Computed values

With r2SCAN with HSE06 band edges, we obtain for Ru2Si on top of silicon(110), with In segregated at the interface (remark: this method failed a lab check: a barrier's change on adding atoms) an E_c − E_F at the interface of 0.586 eV and an E_F − E_v at the interface of 0.533 eV. With r2SCAN+rVV10, we obtain for Fd-3m YIr2(110) on P-4m2 InGaSb2(100) [zincblende (110)] a minimum interfacial distance of 2.52 Å and an interface dipole potential step ΔV of -0.0938 eV. With r2SCAN+rVV10 with HSE06 band edges, we obtain for chromia(10-11) (R-3c) with a scandium monosilicide (010) (Cmcm) overlayer (remark: this method failed a lab check: a barrier's change between two metals on one substrate) an E_c − E_F at the interface of 1.92 eV and an E_F − E_v at the interface of 2.62 eV. With r2SCAN+rVV10, we obtain for RbTmS2(10-14) (R-3m) grown on zirconium diselenide (0001) (P-3m1), fit 2 a work of interfacial separation of 0.305 J/m2, a minimum interfacial distance of 3.21 Å and an interface dipole potential step ΔV of -0.628 eV.